Simulation summary

## Bi2GeO5 (Cmc21), (100) facet
r2SCAN meta-GGA results
non-dissociative H2 adsorption energy with the r2SCAN functional: -0.09 eV

## MgZn4O5 (I-4m2)
r2SCAN+rVV10 results
V/N: 12 Å³/atom

## hcp Re (P63/mmc)
r2SCAN meta-GGA results
mass density: 21.04 g/cc
cohesive energy: 7.54 eV atom⁻¹
density of states at the Fermi level: 0.713 per eV per atom
experiment: density 21.03 g/cm³ (293 K), cohesive energy 187 kcal/mol, or 8.11 eV per atom (hcp, heat of sublimation)

## Sc7Pt2S2 (C2/m)
r2SCAN meta-GGA results
theoretical VBM–CBM gap: 0.0 eV

## PdIn2 (Fm-3m), (331) surface
r2SCAN+rVV10 results
specific surface energy: 1.1 J/m^2

## O6SbTaTi (Cc)
r2SCAN+U results
V/N: 12 Å³/atom

## Al5Mn2Sc (I4/mmm)
r2SCAN meta-GGA results
minimum site-exchange energy of two unlike atoms: 1.06 eV

## ReTi2Zn (Fm-3m)
r2SCAN meta-GGA results
mass density: 9.55 g/cc
signed distance to the hull of all other phases (positive above): 50 meV per atom
cohesive energy: 4.96 eV atom⁻¹
density of states at the Fermi level: 0.61 per eV per atom

## CCa8F48Pt7 (R-3), (01-12) facet
r2SCAN meta-GGA results
specific surface energy: 0.1 J/m^2

## Ac2S3 (Pnma), (111) surface
r2SCAN meta-GGA results
specific surface energy: 0.7 J/m^2

## AlPd4Zn3 (I4/mmm)
r2SCAN meta-GGA results
ΔEf: -0.7 eV atom⁻¹

## BV54 (P4/mmm), NM calculation
r2SCAN meta-GGA results
V/N: 13 Å³/atom

## KMo3Te3 (P63/m), (11-20) facet
r2SCAN+rVV10 results
work function φ: 3.9 eV

## Ca3Se4Sn (Cmmm)
the study of doping limits (r2SCAN, against HSE06's band edges) results
Fermi-level limit for hole doping, measured upward from the top of the valence band: -0.48 eV
upper limit of the Fermi level under n-type doping, measured down from the CBM: 1.37 eV

## ordered Hf0.5Zr2.5C2 (C2/m), interstitial O atom
r2SCAN meta-GGA results
O binding energy (one added atom): 6.58 eV
ΔV on adding one O atom: -2.3 Å3
O-induced change in net cell magnetic moment (one atom added): 0.00 μ_B

## Co12Si7Zr2 (P-6)
r2SCAN meta-GGA results
V/N: 12 Å³/atom